Simulation summary

HSE06 gives H interstitial near the polar-face interfaces of SiO₂ on 4H-SiC, model 3 (0.1 Å into the amorphous SiO2 from interface 2, the C face, (000-1), of 4H-SiC against SiO2, bonded to 1 C at charge +1, bonded to 1 Si at charge -1) (remark: one site in one model) a total spin magnetization in charge state 0 of 1 μB, a H–C bond length, the shortest bond of the H atom, in charge state 0 of 1.072 angstrom, an IAO charge on the hydrogen atom (q = 0) of 0.20 e and a Hirshfeld spin on the main spin-bearing atom, Si, q = 0 of 0.60 μB.